Computed values

Within r²SCAN, SrPd4Ge in C2/m is found to have a formation energy of -0.53 eV per atom. CaSc2VO6 in P1 was studied in r2SCAN+U, where its formation energy equals -3.35 eV per atom. Cl₆KRbTh in P3̄1c was studied in r2SCAN+rVV10, where its formation energy equals -2.45 eV per atom. YMg5Ir in Cmcm was studied in r²SCAN, where its formation energy equals -0.30 eV per atom. OY₃Zr in Pm3̄m was studied in r²SCAN, where its formation energy equals -1.16 eV per atom. Within r2SCAN+rVV10, C₁₇H₁₈FeO in P1 is found to have a formation energy of -0.05 eV per atom. MgSb₂Sr in Pnma was studied in r2SCAN+rVV10, where its formation energy equals -0.87 eV per atom. Within r2SCAN+rVV10, C₁₈H₁₆O₂ in P2₁/c is found to have a formation energy of -0.11 eV per atom. Within r2SCAN+U, O₆PuRbSe in P1 is found to have a formation energy of -1.80 eV per atom. Within r2SCAN+rVV10, C₄H₁₀N₂O₂ in Pnma is found to have a formation energy of -0.46 eV per atom. PdPuO4 in P21/c was studied in r²SCAN, where its formation energy equals -1.91 eV per atom. Ag₆Al in I4/mmm was studied in r²SCAN, where its formation energy equals -0.01 eV per atom. Within r²SCAN, AgInScY in F4̄3m is found to have a formation energy of -0.45 eV per atom. Within r²SCAN, Au₂Cu₃Pd in Cmmm is found to have a formation energy of -0.10 eV per atom. Al₃LaZn₂ in P6/mmm was studied in r²SCAN, where its formation energy equals -0.36 eV per atom. AgHf₂Nb in P4/mmm was studied in r²SCAN, where its formation energy equals 0.01 eV per atom. Within r²SCAN, Ag₂Pd₇Y₃ in R3̄m is found to have a formation energy of -0.64 eV per atom. Nb4In2CN in P-3m1 was studied in r²SCAN, where its formation energy equals -0.60 eV per atom. LaO₉Pu₂Rb₃ in P3m1 was studied in r²SCAN, where its formation energy equals -2.69 eV per atom. Within r²SCAN, CoFe₂Hf₃ in P4/mmm is found to have a formation energy of -0.22 eV per atom. Au₃Mn in I4/mmm was studied in r²SCAN, where its formation energy equals -0.22 eV per atom. Within r²SCAN, Ag₃F₆Ru in P2₁/c is found to have a formation energy of -1.46 eV per atom. CaNi2O4 in P-1 was studied in r2SCAN+U, where its formation energy equals -1.63 eV per atom. Within r2SCAN+rVV10, Er₂Rb₂S₆Te in C2/m is found to have a formation energy of -1.58 eV per atom. Within r2SCAN+rVV10, Bi₃Ga₂In₄ in P1̄ is found to have a formation energy of 0.09 eV per atom. Au₃MoV₁₂ in Pmmm was studied in r²SCAN, where its formation energy equals -0.09 eV per atom. Within r²SCAN, AgMg₆Rh₂ in P3̄m1 is found to have a formation energy of -0.30 eV per atom. Within r²SCAN, Bi₂Pd₈Se in C2/m is found to have a formation energy of -0.20 eV per atom. CuPdTi₂ in I4/mmm was studied in r²SCAN, where its formation energy equals -0.30 eV per atom. needle-like SrHfSe3 in Pnma was studied in r2SCAN+rVV10, where its formation energy equals -1.88 eV per atom. Within r²SCAN, AmOSbZn in P4/nmm is found to have a formation energy of -1.60 eV per atom. Within r²SCAN, AsMg₂Pd₈ in P4/mmm is found to have a formation energy of -0.50 eV per atom.